At the DFT (PBEsol) level, a substitutional Si impurity at the C site (site 1 of 2) in Ti<sub>5</sub>C<sub>3</sub>P<sub>2</sub> (R-3m, No. 166) (1 out of 12) shows a DOS near E<sub>F</sub> (about ±0.4 eV) of 0.431 states/eV per atom. According to HSE06 hybrid DFT, a neutral Ga-on-Sb antisite defect (4-fold site) in Ba<sub>2</sub>Pd<sub>4</sub>GaSb<sub>3</sub> (P-4m2, No. 115) (pure-element reservoirs, 30-atom supercell) (remark: doubtful: it includes the strain energy of another functional's geometry) has a defect formation enthalpy ΔH<sub>f</sub> of 0.5 eV.